DFT results

When an In substitutional on Sn in orthorhombic TlSnI3 in Pnma, No. 62 is calculated with r²SCAN+rVV10, the room-temperature width of the emission band is 0.41 eV and the defect's Huang-Rhys factor is 47.1.
When an In substitutional on Sn in tetragonal TlSn2Cl5 in I4/mcm, No. 140 is calculated with r²SCAN+rVV10, the room-temperature width of the emission band is 0.61 eV and the defect's Huang-Rhys factor is 69.3.
When an In substitutional on Sn in tetragonal ThSn2O4 in I4/mmm, No. 139 is calculated with r²SCAN+rVV10, the room-temperature width of the emission band is 0.38 eV and the defect's Huang-Rhys factor is 10.2.
We ran r2SCAN on a Sb substitutional on Te in cubic Rb2Ba2Te3 in I213, No. 199 and found that its room-temperature width of the emission band is 0.34 eV and its defect's Huang-Rhys factor is 34.3.